First-principles data

Q: What does HSE06 on r2SCAN geometries give for an In atom (bonded to 5 O and 1 H; to 6 O without the defect; 2.15 Å from the defect) at an O vacancy holding one H (charge -1; as H on metal; the missing O was bonded to 3 In and 1 Zn; nearest metals Zn at 1.7 Å, In at 2.0 Å, In at 2.3 Å, In at 2.3 Å and Zn at 3.0 Å) in InGaZnO4 in the amorphous state (remark: such values missed their lab check, which had only other elements; a learned potential made the glass; it may ionize in a larger cell; metals trap two of the electrons, and in HSE06 such forms are almost never as stable as charge +1)?
A: The C_Q(¹¹⁵In) is 231 MHz.